DFT-HSE06 run on SrCrCmZrO6 [No. 160] finished: largest site-projected moment magnitude in the curium atomic spheres = 6.47 μ_B, largest sphere-integrated Cr moment magnitude = 2.39 μ_B
DFT-HSE06 run on MgCr7(SO4)12 [No. 1] finished: largest sphere-integrated Cr moment magnitude = 2.46 μ_B
DFT-HSE06 run on MnAl2TiO6 [No. 146] finished: largest sphere-integrated Mn moment magnitude = 4.12 μ_B
DFT-HSE06 run on Cd2MnBr6 [No. 162] finished: largest sphere-integrated Mn moment magnitude = 4.57 μ_B
DFT-HSE06 run on CsMgVCl6 [C2] finished: largest sphere-integrated V moment magnitude = 1.75 μ_B
DFT-HSE06 run on TiIBr2 [Amm2] finished: largest sphere-integrated Ti moment magnitude = 0.80 μ_B
DFT-HSE06 run on Rb2AcF6 [No. 71] finished: largest sphere-integrated F moment magnitude = 0.23 μ_B
DFT-HSE06 run on Li2FeO3 [No. 12] finished: largest sphere-integrated Fe moment magnitude = 3.24 μ_B